r²SCAN predicts that orthorhombic RbFeO(SO4) [Pna2_1] has a net magnetization of 0.00 μ_B/atom. r²SCAN gives triclinic Al2Cr2S5 [P1] a net magnetization of 0.00 μ_B/atom.